DFT results

rhombohedral LAO, interstitial Ge (Ge(i)) diffusion, path: the lowest for long-range travel, charge 0
functional: r²SCAN
remark: rough, as the host's stress is far from linear; depends on the cell's size; a rival form or path lies close; not checked against measurements
migration barrier at a hydrostatic volumetric strain of -1.5%: 2.162 eV
migration barrier at a hydrostatic volumetric strain of +1.5%: 1.638 eV
activation energy for migration under +2% biaxial strain in the (001) plane: 1.170 eV